When trigonal Al3N2Sb (P3m1, trigonal) is calculated with PET-MAD-S 1.6 (machine-learned potential) (remark: doubtful: the cell is unstable against strain in DFT), the elastic constant C11 is 223.1 GPa, the elastic constant C12 is 93.00 GPa, the elastic constant C13 is 7.07 GPa, the elastic constant C33 is 157.1 GPa and the elastic constant C44 is -6.42 GPa.

We ran PET-OMat-S (machine-learned potential) on Cr3In2 (R-3m) and found that its elastic constant C11 is 97.96 GPa, its elastic constant C12 is 140.1 GPa, its elastic constant C13 is 72.54 GPa, its elastic constant C33 is 191.9 GPa and its elastic constant C44 is 28.34 GPa.

We ran PET-OMAD-S+D3(BJ) (machine-learned potential) on rhombohedral Y3InS3Se3 (R3m, rhombohedral) and found that its elastic constant C11 is 74.05 GPa, its elastic constant C12 is 61.17 GPa, its elastic constant C13 is 24.26 GPa, its elastic constant C33 is 57.48 GPa and its elastic constant C44 is 7.59 GPa.

We ran MACE-MPA-0 (machine-learned potential) on tetragonal MnNiAg2 (P4/mmm, tetragonal) and found that its elastic constant C11 is 102.8 GPa, its elastic constant C12 is 121.0 GPa, its elastic constant C13 is 89.17 GPa, its elastic constant C33 is 168.2 GPa and its elastic constant C44 is 64.35 GPa.

We ran GGA-PBEsol on cubic In2CuSn (Fm-3m, cubic) (using the Ag2CuSn cell parameters) and found that its elastic constant C11 is 160.9 GPa, its elastic constant C12 is 205.6 GPa and its elastic constant C44 is 3.21 GPa.

When trigonal AuBiS2 (P3m1, trigonal) is calculated with PET-OMAD-S (machine-learned potential), the elastic constant C11 is 48.66 GPa, the elastic constant C12 is 82.52 GPa, the elastic constant C13 is 39.05 GPa, the elastic constant C33 is 74.42 GPa and the elastic constant C44 is -17.42 GPa.

When hexagonal InAlTe3 (P6_3/mmc, hexagonal) is calculated with PET-OMAD-S (machine-learned potential), the elastic constant C11 is 56.92 GPa, the elastic constant C12 is 57.41 GPa, the elastic constant C13 is 30.19 GPa, the elastic constant C33 is 89.00 GPa and the elastic constant C44 is 15.69 GPa.

We ran PET-OMat-S (machine-learned potential) on rhombohedral CdSnSTe (R3m, rhombohedral) and found that its elastic constant C11 is 61.73 GPa, its elastic constant C12 is 33.20 GPa, its elastic constant C13 is 17.80 GPa, its elastic constant C33 is 29.44 GPa and its elastic constant C44 is 0.45 GPa.

We ran GGA-PBEsol on PdIn3 (Pm-3m) and found that its elastic constant C11 is 96.65 GPa, its elastic constant C12 is 65.52 GPa and its elastic constant C44 is -6.90 GPa.

We ran SevenNet-0 (machine-learned potential) on tetragonal Au (gold) (I4/mmm, tetragonal) and found that its elastic constant C11 is 109.9 GPa, its elastic constant C12 is 124.9 GPa, its elastic constant C13 is 126.0 GPa, its elastic constant C33 is 189.6 GPa and its elastic constant C44 is 18.60 GPa.

When zinc-blende germanium carbide is calculated with r2SCAN meta-GGA (remark: doubtful), the elastic constant C11 is 337.8 GPa, the Voigt-Reuss-Hill Poisson ratio ν_VRH is 0.168 and the polycrystalline longitudinal sound velocity is 8.239 km s⁻¹.

We ran MACE-MPA-0 (machine-learned potential) on hexagonal Ca3NbCAs2 (P-6m2, hexagonal) and found that its elastic constant C11 is 35.45 GPa, its elastic constant C12 is 66.20 GPa, its elastic constant C13 is 33.28 GPa, its elastic constant C33 is 100.5 GPa and its elastic constant C44 is 18.33 GPa.

When trigonal RuPt2Ni2Si4 (P3m1, trigonal) is calculated with MACE-MPA-0 (machine-learned potential), the elastic constant C11 is 170.1 GPa, the elastic constant C12 is 153.4 GPa, the elastic constant C13 is 108.8 GPa, the elastic constant C33 is 200.3 GPa and the elastic constant C44 is -56.05 GPa.

We ran GGA-PBE on cubic IrCu3 (Fm-3m, cubic) (remark: doubtful: the cell is unstable against strain in DFT) and found that its elastic constant C11 is 174.0 GPa, its elastic constant C12 is 186.8 GPa and its elastic constant C44 is 103.3 GPa.

We ran PET-OMat-S (machine-learned potential) on AgCuNiSn (F-43m) and found that its elastic constant C11 is 111.6 GPa, its elastic constant C12 is 112.3 GPa and its elastic constant C44 is 41.91 GPa.

We ran MACE-MPA-0 (machine-learned potential) on rhombohedral BaHfN2 (R3m, rhombohedral) and found that its elastic constant C11 is 138.3 GPa, its elastic constant C12 is 72.09 GPa, its elastic constant C13 is 35.51 GPa, its elastic constant C33 is 128.1 GPa and its elastic constant C44 is -5.49 GPa.